{"compound": "PF3 adsorbed on Rh(111) already carrying 2.0 CN adsorbates per square nanometre", "system": "periodic surface cell of 1.01 square nanometres", "method": "rev-vdW-DF2", "shortest P–Rh bond length between adsorbate and surface [Å]": 2.14, "intra-adsorbate F–P bond length [Å]": 1.57}